crystal, symmetry, system, functional, remark, result, measured
monoclinic platinum telluride (Pt2Te3), C2/m, "neutral interstitial Pt (Pt(i)), in the platinum-rich limit, using a cell of 30 atoms", PBEsol, doubtful: it includes the strain energy of another functional's geometry, formation energy 1.34 eV, -
monoclinic yttrium scandium indium nitride (Y3Sc2InN6), P2/m, "neutral vacancy on the Sc sublattice (VSc), supercell size: 24 atoms", LDA, "doubtful: the moment doesn't fit the electron count, so bands are partly filled on this k-mesh", net spin moment of the cell 2.228 μB; largest spin moment on one atom 0.325 μB, -
gold dioxide, -, "(001)-oriented film, around 7 Å in thickness", revPBE, -, work function 6.18 eV, -
orthorhombic Mg-Mn-Ir compound MgMn2Ir, Ama2, "(100) face, 6.7 Å thick film", PBE, not the ground state, density of states within about 0.2 eV of the Fermi level 1.010 states/eV per atom; spin polarisation near the Fermi level -24.25 %; largest spin moment on one atom 3.753 μB, -
WMoS4, Cm, "sheet, 1 layer", PBE+rVV10L, -, ionization energy 5.82 eV, -
ordered CdI1.5Cl0.5, -, isolated sheet, LDA, -, ionization energy 6.35 eV, -
rhombohedral potassium bismuth sulfide, R-3m, "(10-10) face, 4.8 Å thick film", r²SCAN, -, electron affinity 3.43 eV, -
tellurantimony (antimony(III) telluride), -, -, r²SCAN+D3(BJ), -, calculated band gap 0.29 eV, band gap 0.3 eV (rhombohedral)
trigonal As5SbSe2Te7, P3m1, "substitutional S impurity at the Se site (SSe) (3-fold site), 1 of 6 replaced", PBEsol, -, lattice constant a 4.010 Å; lattice constant c 28.56 Å; mean distance from the doped site to its 3 nearest neighbours 2.561 Å; change in volume per atom -0.424 %, -
orthorhombic ordered Ga0.6Al0.4P0.8As0.2, Imm2, "(100) face, 5.9 Å thick film", HSE06@PBE, -, calculated band gap 1.14 eV, -
Li2ClBr, P3m1, -, MS2, doubtful: it includes the strain energy of another functional's geometry, formation energy -1.83 eV/atom, -
rock-salt rubidium chloride, Fm-3m, "(001) face, 10.0 Å thick film", LDA, doubtful: it includes the strain energy of another functional's geometry, surface energy 0.17 J/m2, -
tetragonal magnesium lanthanum oxide (MgLa2O4), I4/mmm, -, PBE+D3+U, -, mean electron effective mass 0.57 m_e, -
monoclinic gallium aluminum selenide (GaAlSe3), Cm, "(010) face, 7.6 Å thick film", vdW-DF, -, ionization energy 5.23 eV, -
monoclinic Al5GaP2As4, Cm, -, PBEsol, -, formation energy -0.45 eV/atom, -
trigonal Si2CGe, P3m1, "(11-20) face, 8.5 Å thick film", PBEsol, -, surface energy 0.37 J/m2, -
GeSi3C3Sn, P3m1, "Al substituting for Ge, 1 in 4", SCAN, doubtful: it includes the strain energy of another functional's geometry, substitution energy 0.01 eV, -
Ta2VC3, Immm, "(010) surface, 4.4 Å film", PBEsol, doubtful, density of states within about 0.2 eV of the Fermi level 0.424 states/eV per atom, -
MgAgAs-type ScAuSn, -, "(110) face, 11.5 Å thick film", PBE, -, work function 4.15 eV, -
NiIr, P4/mmm, -, PBE, doubtful: the cell and its end members may not have kept one structure, energy of mixing from Ir and Ni in the Fm-3m structure 47.71 meV/atom, -
In2GaAl2As5, R3m, "(11-20) surface, 8.3 Å film", LDA, -, ionization energy 5.25 eV, -
W6C5, C2/m, -, LDA, -, density of states within about 0.4 eV of the Fermi level 0.339 states/eV per atom, -
trigonal ordered In0.5Ga0.5Sb0.5As0.5, P3m1, "(11-20) face, 6.4 Å thick film", LDA, -, electron affinity 4.68 eV, -
orthorhombic ordered Ge0.5Si0.5O2, Pmn21, "(100) face, 5.6 Å thick film", PET-OMAD-S (machine-learned potential), -, surface energy 1.19 J/m2, -